formula	symmetry	system	functional	computed smallest direct gap [eV]
SrCdF4	I41/a	-	DFT (r2SCAN)	5.056
ordered SnS₁.₅Te₀.₅	P-3m1, trigonal	+0.5% equibiaxial strain in (0001)	DFT (LDA)	0.513
ordered Cd₀.₂Mg₀.₈Se₀.₂Te₀.₈	I4/mmm, tetragonal	at 4 GPa	TASK	1.538
MgHfN₂	R-3m, rhombohedral	at 7.5 GPa	DFT (r2SCAN)	2.774